{"formula": "Ru2Zn3", "sg": "P4132", "xc": "r2SCAN", "mean Bader charge on ruthenium atoms [e]": -0.38, "mean Bader charge on zinc atoms [e]": 0.25}
{"formula": "C25H32F6NO2PRu", "sg": "P1", "xc": "r2SCAN+rVV10", "mean Bader charge on fluorine atoms [e]": -0.83}
{"formula": "Sc5MoN6", "sg": "C2/m", "xc": "r2SCAN", "mean Bader charge on scandium atoms [e]": 1.85, "mean Bader charge on molybdenum atoms [e]": 1.67, "mean Bader charge on nitrogen atoms [e]": -1.82}
{"formula": "Cs3TlO2", "sg": "Pmmn", "xc": "r2SCAN+rVV10", "mean Bader charge on cesium atoms [e]": 0.76, "mean Bader charge on thallium atoms [e]": 0.34, "mean Bader charge on oxygen atoms [e]": -1.31}